## non-crystalline Ga-Zn oxide of metal composition Ga:Zn = 5:1, Ga atom (bonded to 5 O; 3.27 Å from the defect) at an O vacancy holding one H (charge -1; as H on metal; the missing O was bonded to 3 Ga; nearest metals Ga at 1.6 Å, Ga at 1.7 Å, Ga at 2.1 Å, Ga at 3.2 Å and Ga at 3.6 Å)
r2SCAN results
remark: such values missed their lab check; a learned potential made the glass; metals trap two of the electrons
gallium-71 quadrupolar coupling C_Q: -14.9 MHz
electric field gradient asymmetry parameter: 0.31